Computed values

HSE06 run on tetragonal iron vanadium oxide (FeVO4) in I-4m2, #119, neutral point defect Fe_V, 24-atom cell finished: computed ε(lowest unoccupied) − ε(highest occupied) = 2.090 eV, total spin moment per cell = 3 Bohr magnetons, highest spin moment of any atom = 3.847 Bohr magnetons